Within RPBE at r2SCAN's lattice, a pair made of magnesium substituting for silicon and magnesium substituting for silicon (MgSi–MgSi) in 4H-SiC (P6_3mc, no. 186) (polytype: 4H, charge: -1, symmetry: C1 (almost Cs)) (remark: the ground state's spin is unsure) is found to have a mean separation of the defect's magnesium atom from 4 neighbouring carbon atoms of 2.085 Å.